rev-vdW-DF2//r2SCAN+rVV10 run on AlCl3 adsorbed on β-Si3N4(0001) bearing 6.0 Si–H bonds and 6.0 NH groups per nm², molecularly adsorbed at 0.67 per nm² (remark: not checked against measurements; counts from the monomer, though the vapour can be largely dimers) finished: energy of adsorption, negative when adsorption is favorable = -1.46 eV
RPBE on rescaled r2SCAN geometries run on nickel monosilicide [Pnma], unsupported (100) film with a thickness of 0.51 nm, made, atomic layers: 8, termination: Si on Ni (both faces), unrelaxed first interlayer spacing: 0.87 Å, temperature: 300 K, current direction: [010] (remark: not checked against measurements) finished: ballistic electrical conductance per unit width with a rigid -0.2 eV shift of the Fermi level = 7.08 G₀/nm, ballistic electrical conductance per unit width with a rigid -0.1 eV shift of the Fermi level = 6.97 G₀/nm, ballistic electrical conductance per unit width with a rigid +0.1 eV shift of the Fermi level = 5.67 G₀/nm, ballistic electrical conductance per unit width with a rigid +0.2 eV shift of the Fermi level = 6.21 G₀/nm
RPBE//rev-vdW-DF2 run on AlH adsorbed on Al/Sc-terminated Al3Sc(111) (remark: the same calculation in rev-vdW-DF2 missed its lab check) finished: formation energy with respect to solid Al and gas-phase H2 = -0.02 eV
r2SCAN+rVV10 run on m-HfO2 (111) slab in vacuum (P21/c, 8 cation layers), per face and per 49 Å² cell: 4 O exchanged, each for 2 F (remark: the same calculation in HSE06 missed its lab check; the k-mesh can miss a band edge) finished: ionisation energy from the bulk band edge (mean of both faces) = 9.95 eV
rev-vdW-DF2 run on decomposition step of surface-bound cyclic CCCHCH(O)CHCH to cyclic CCCCHCH(O)CH plus adsorbed H on Mo(110) finished: d(C–H) at the transition state for the bond being cleaved = 1.46 Å, imaginary frequency of the transition state (magnitude, rigid slab) = 1034 cm⁻¹, q_Bader(ads) at the TS = -2.52 e, ΔZPE‡ (forward) = -0.21 eV
transition-state theory on PBE0-D3(BJ) on r2SCAN+rVV10 geometries run on amorphous carbon-doped silicon oxide (SiCOH) with a methyl/Si molar ratio of two thirds (represented by Si27C18O45H54), one H2O molecule (remark: not checked against measurements; the glass is a bond-switching model; uncertain by an order of magnitude or more; a real film may be far more permeable; in some cells a lower path may be missing, or the top is approximate, as no saddle converged) finished: lg P at 200 °C (permeability P in mol/(m·s·Pa), dilute permeant, median over 5 cells) = -14.4, lg P at 400 °C (permeability P in mol/(m·s·Pa), dilute permeant, median over 5 cells) = -14.2
optB88-vdW//rev-vdW-DF2 run on reaction RuSi(s) + RuCl4(g) → 2 Ru(s) + SiCl4(g) (remark: this method missed its lab check, putting depositions too far uphill) finished: reaction energy (electronic) = -3.74 eV, ΔG at 200 °C with each gas at 1 bar = -3.56 eV, ΔG at 300 °C with each gas at 1 bar = -3.53 eV, ΔG at 400 °C with each gas at 1 bar = -3.49 eV
r2SCAN+rVV10 run on InMe3 adsorbed on a free monolayer of MoS2, molecularly adsorbed at 0.72 per nm² (remark: not checked against measurements) finished: energy of adsorption, negative when adsorption is favorable = -0.56 eV
r2SCAN+rVV10//rev-vdW-DF2 run on an adlayer of atomic O on Si-terminated NiSi2(111), 1.15 nm² cell (remark: not checked against measurements; lies above a mixture of thinner and denser layers in rev-vdW-DF2) finished: average formation energy per adsorbate at a coverage of 2.6 nm⁻², relative to gas-phase O2 = -2.57 eV
scalar-relativistic r2SCAN run on neutral Na atom interacting with a neutral Fe atom in vacuum, in the lowest electronic state located finished: E(HOMO) at a distance of 0.15 Å = -6.93 eV, E(HOMO) at a distance of 0.2 Å = -6.85 eV, E(HOMO) at a distance of 0.25 Å = -7.00 eV, E(HOMO) at a distance of 0.3 Å = -6.35 eV, E(HOMO) at a distance of 0.35 Å = -5.03 eV, E(HOMO) at a distance of 0.4 Å = -5.41 eV
LAK on r2SCAN geometries run on low-density non-crystalline InGaZnO4 (mass density 5.24 g/cm³), O atom (bonded to 2 Ga and 1 Zn; 2.24 Å from the defect) at interstitial H (charge +1; as a hydroxyl; nearest metals Ga at 2.4 Å, Zn at 2.7 Å, Zn at 2.9 Å, Zn at 2.9 Å and Ga at 3.1 Å) (remark: such values missed their lab check; a learned potential made the glass) finished: ¹⁷O NMR quadrupolar coupling parameter C_Q = 3.37 MHz
r2SCAN-D4//ωB97X-D3(BJ) run on gas-phase dissociative electron attachment e⁻ + Ru(MeCp)(dmpd) → Ru(MeCp)⁻ + dmpd, dmpd: 2,4-dimethylpentadienyl (remark: not checked against measurements; a ground state's spin is unsure) finished: reaction threshold energy from thermochemistry at 0 K = 4.44 eV
HSE06 ΔSCF on r2SCAN geometries run on bixbyite indium sesquioxide [Ia-3], complex formed by a Zn-on-In substitution and an O-site vacancy (Zn_In–V_O), charge +1, on the In site with 6 O at 2.13 to 2.23 Å, atom: O with 1 Zn at 2.08 Å and 3 In at 2.12 to 2.28 Å, 2.1 Å from the defect (remark: such values missed their lab check) finished: O 1s core-level shift relative to the perfect crystal = 0.45 eV
r2SCAN+rVV10 run on bare (0001) face of ruthenium, reaction [C5H6O2]H* + Hf(OtBu)4 → [C5H6O2]Hf(OtBu)3* + tBuOH (Hf(OtBu)4 = tetrakis(tert-butoxo)hafnium) at a full inhibitor layer of acetylacetone (enol) (bound by Hacac → C5H7O2* + ½ H2; 2.5 per nm²), less one molecule per cell,, 1.57 nm² of surface per supercell (remark: not checked against measurements; an unconfirmed saddle) finished: ETS relative to the separated reactants = -0.50 eV, ΔE‡ (from the adsorbed state) = 0.79 eV
harmonic transition-state theory on r2SCAN+rVV10//rev-vdW-DF2 run on conversion of surface-bound SiI2OC(CH3)(CHC(CH3)(O)) to surface-bound SiIOC(CH3)(CHC(CH3)(O)) plus one I adatom on the silicon-terminated (011) face of IrSi (b the shortest axis, c the longest) (remark: the same calculation in rev-vdW-DF2 missed its lab check on barriers) finished: log10 of the rate constant of the forward reaction in s⁻¹ at 200 °C = 10.7, log10 of the rate constant of the forward reaction in s⁻¹ at 300 °C = 11.1, log10 of the rate constant of the forward reaction in s⁻¹ at 400 °C = 11.4, log10 of the backward rate constant in site⁻¹ s⁻¹ at 300 °C and unit coverages = 3.5
r2SCAN+rVV10 run on pristine MgO(100) surface, ligand transfer O* + CCl4 → O-CCl3* + Cl*, which hands Cl to a top Mg atom (originally bonded to 5 O), periodic surface cell, 1.41 nm² in area finished: zero-point energy change upon adsorption prior to reaction = 0.01 eV
B2GP-PLYP-D3(BJ)//ωB97X-D3(BJ) run on dissociative electron attachment to gas-phase As(SH)2 producing As(SH)⁻ and SH (remark: not checked against measurements) finished: reaction threshold energy from thermochemistry at 0 K = 1.25 eV
CCSD(T)//ωB97X-D3(BJ) run on dissociative electron capture by gaseous SbOCl to give SbO + Cl⁻ (remark: not checked against measurements) finished: reaction threshold energy from thermochemistry at 0 K = -0.15 eV
r²SCAN run on Cu substituting for Al at the metastable form of the coincidence interface of Al-terminated θ-CuAl2(001) with N-terminated WC-type TaN(0001), preferred site, one antisite defect in every 1.08 nm², 3:15 surface cells coincident, 15° twist, TaN lattice strained by 0.1% and -3.7% (remark: an idealized interface, with no sites tried inside the TaN; the clean interface may be only metastable; a lower structure may exist) finished: smallest Cu-Al interatomic spacing involving the antisite atom = 2.51 Å, minimum Cu-Cu interatomic distance measured from the antisite atom = 2.58 Å, Cu antisite Bader charge = -1.62 e, Voronoi cell volume of the Cu antisite atom = 13.6 Å³
RPBE//PBE0-D3(BJ) run on gas-phase reaction CH3CH(CH3)NCH2 → CH3CHCH2 + CH2NH (remark: not checked against measurements) finished: ΔrH(298 K) = 62.7 kJ mol⁻¹
BEEF-vdW on rescaled rev-vdW-DF2 geometries run on Ge in place of one Si atom in the top plane of the Si-terminated PtSi(011) surface, axes b < a < c (remark: the same calculation in rev-vdW-DF2 missed its lab check on pure metals) finished: substitution energy of Ge for Si relative to bulk Ge and bulk Si = -0.35 eV, solute segregation energy (zero at the corresponding site 5.1 Å deep, negative where this site is more stable) = -0.81 eV
scalar-relativistic r2SCAN run on neutral Sc atom interacting with a neutral Ir atom in vacuum, lowest electronic state found, classical scattering, repulsive part of the potential, Sc projectile on a stationary Ir target, lab-frame energy (remark: not checked against measurements) finished: −(1/N)(dE/dx)_n at E = 123 eV = 151 eV Å², −(1/N)(dE/dx)_n at E = 370 eV = 300 eV Å², −(1/N)(dE/dx)_n at E = 1234 eV = 574 eV Å², −(1/N)(dE/dx)_n at E = 3702 eV = 920 eV Å²
HISS + transition-state theory with a kT/h prefactor run on Ga DB (As_2O back-bonded) near Al2O3/GaAs(001) with Ga termination, 0.8 Å into the GaAs from interface 1, the upper cation-terminated (001) face of GaAs against Al2O3, total charge +1, reaction: Ga-H + H on an anion → bare Ga + H2 (remark: one path at one site in one model; not checked against measurements) finished: lg(kf/s⁻¹), ZPE-corrected, at 125 °C = 3.2, lg(kf/s⁻¹), ZPE-corrected, at 400 °C = 7.4
r²SCAN run on amorphous multicomponent oxide with In, Ga and Zn cations in a mole ratio of 1:3:2, O atom (bonded to 2 Ga and 1 Zn; 3.07 Å from the defect) at an O vacancy (charge 0; the missing O was bonded to 2 Ga and 1 Zn; nearest metals Ga at 1.5 Å, Ga at 1.8 Å, Zn at 2.7 Å, Ga at 3.4 Å and Zn at 3.5 Å) (remark: not checked against measurements; a learned potential made the glass; with the core hole its sign may differ) finished: initial-state ΔBE(O 1s) vs. the O mean in the defect-free film = -0.18 eV, initial-state O 1s core-level binding energy shift relative to the same atom in the defect-free structure = 0.31 eV
r2SCAN+rVV10 run on amorphous carbon-doped silicon oxide (SiCOH) with a methyl/Si molar ratio of unity (represented by Si22C22O33H66), one HF molecule, one amorphous cell, at the diffusion path's bottleneck, nearest atom 0.51 Å from its center in the gas-free matrix, minimum penetrant–matrix distance H–O 1.57 Å (remark: the glass is a bond-switching model; a lower path may be missing) finished: jump distance = 3.9 Å, max net atomic shift over the hop (glass atoms only) = 1.1 Å, ETS − E(shallower site) for that single hop at coarser settings = 0.12 eV, energy barrier for that single jump from its lower-energy side at coarser settings = 0.33 eV
r2SCAN ΔSCF on r2SCAN+rVV10 geometries run on pristine NiAl(110), C atom (in a molecule with no bond to the surface; bonded to 2 H and 2 C; one of 2 alike) of intact adsorbed Ru(EtCp)2, θ = 1.08 nm⁻² (remark: not checked against measurements) finished: initial-state part of the C 1s shift (relative to C bonded to 2 H and 2 C in gaseous Ru(EtCp)2, after adding the adsorbate-free surface's work function) = 0.52 eV
r²SCAN run on alpha-quartz silicon dioxide [P3221], Te-on-O substitution (Te_O), N↑ − N↓ equivalent to 2 μB at q = +2 and 1 μB at q = +1, higher-lying local minimum at q = +2 finished: configuration coordinate displacement ΔQ for the +2/+1 transition = 8.71 amu^½ Å, max. atomic displacement, +2/+1 = 1.10 Å
RPBE-D3//r2SCAN+rVV10 run on hydroxylated wurtzite ZnO(10-10) with 3.0 terminal OH, 3.0 bridging OH and 3.0 H2O per nm², with ZrCl4 adsorbed, molecularly adsorbed at 0.75 per nm² (remark: not checked against measurements; a bond of the surface opens) finished: energy of adsorption, negative when adsorption is favorable = -1.88 eV
r2SCAN+rVV10 run on OSG network (SiCOH) of composition Si30C10O55H30 with a third as many CH3 groups as silicon atoms, reaction Si-CH3 + HF → Si-F + CH4 of one molecule with one Si-CH3 bond, scission of one 1.84 Å bond chosen for its low-lying transition state, with 3 O and 1 C around the attacked silicon and 3 H and 1 Si around the leaving carbon, whose other bonds lie 110°, 111° and 112° from it (remark: barely checked against measurements; the glass is a bond-switching model; probably about 0.2 eV too low, to judge by coupled cluster on molecules) finished: E(TS) − E(free molecule) − E(empty glass) = 1.22 eV, barrier to reaction from the molecule's energetically most favourable state beside the bond = 1.64 eV
ωB97M-V/SMD//B3LYP-D4 with no outer waters run on uncharged aqueous species [TaO(C4H5O4)(OH)2(H2O)2], distorted octahedral, singlet, ligand bound by 1 carboxyl O, protonated at carboxyl O; ligand, in any protonation state: succinate finished: Ta partial atomic charge (IAO) = 1.90 e, intrinsic atomic orbital charge on the succinate ligand = -0.48 e, ⟨q_IAO⟩ of the OH ligands = -0.42 e, q_IAO(O_oxo) = -0.78 e, mean IAO fragment charge per aquo ligand = 0.11 e, charge of the most positive hydrogen atom in the intrinsic atomic orbital basis = 0.437 e
rev-vdW-DF2//r2SCAN+rVV10 run on bare (110) face of tungsten, inhibitor layer of trichloro(propyl)silane (bound by Si(nPr)Cl3 → SiC3H7* + 3 Cl*), 1.48 nm² of surface per supercell (remark: r2SCAN+rVV10 missed its lab check on layers' densities and losses) finished: full-layer coverage, until sites run out or further molecules gain over 0.9 eV less than the first = 1.3 molecules per nm²
r2SCAN-D4//ωB97X-D3(BJ) run on gas-phase monomerization of [AlI3]2 (remark: not checked against measurements) finished: BDE(0 K) = 0.99 eV